| Formula | System | Method | Remark | Result |
|---|---|---|---|---|
| amorphous In-Ga oxide (In:Ga = 1:5) | Ga atom (bonded to 6 O; 2.67 Å from the defect) at interstitial H (charge +1; as a hydroxyl; nearest metals Ga at 2.5 Å, In at 2.6 Å, Ga at 2.6 Å, In at 2.6 Å and Ga at 2.7 Å) | r2SCAN meta-GGA | such values missed their lab check; a learned potential made the glass | ⁷¹Ga NMR quadrupolar coupling parameter C_Q 8.9 MHz; asymmetry ηQ of the quadrupole coupling tensor 0.23 |
| amorphous In-Ga oxide (In:Ga = 2:1) | Ga atom (neighbours O at 1.85, 1.87, 2.03 and 2.08 Å; H at 1.80 Å; nearest metal In at 3.20 Å; 1.8 Å from the defect) at an O vacancy holding one H (charge -1; as H on metal; the missing O was bonded to 2 In and 1 Ga; nearest metals Ga at 1.9 Å, In at 2.2 Å, In at 2.3 Å, In at 3.0 Å and In at 3.6 Å) | LAK on r2SCAN geometries | such values missed their lab check; a learned potential made the glass; it may ionize in a larger cell; metals trap two of the electrons, and in HSE06 such forms are almost never as stable as charge +1; includes a lasting rearrangement of the glass | ⁷¹Ga NMR quadrupolar coupling parameter C_Q -12.8 MHz; asymmetry ηQ of the quadrupole coupling tensor 0.80 |
| amorphous InGaZnO4 (a-InGaZnO4) | Ga atom (bonded to 5 O; to 4 O without the defect; 2.59 Å from the defect) at interstitial H (charge +1; as a hydroxyl; nearest metals Zn at 2.6 Å, In at 2.6 Å, Ga at 2.6 Å, In at 2.7 Å and Zn at 2.8 Å) | r2SCAN meta-GGA | such values missed their lab check; a learned potential made the glass; includes a lasting rearrangement of the glass | ⁷¹Ga NMR quadrupolar coupling parameter C_Q -15.3 MHz; asymmetry ηQ of the quadrupole coupling tensor 0.23 |
| indium gallium oxide (amorphous, 1 In per 2 Ga) | Ga atom (bonded to 5 O; 2.76 Å from the defect) at an O vacancy with one H 2.7 Å away (charge -1; as H on metal; the missing O was bonded to 1 In and 2 Ga; the metals nearest to the vacant site are Ga at 0.8 Å, In at 2.3 Å, Ga at 2.8 Å, Ga at 3.2 Å and Ga at 3.5 Å) | HSE06 on r2SCAN geometries | such values missed their lab check; a learned potential made the glass; metals trap two of the electrons, and in HSE06 such forms are almost never as stable as charge +1 | ⁷¹Ga NMR quadrupolar coupling parameter C_Q -24.6 MHz |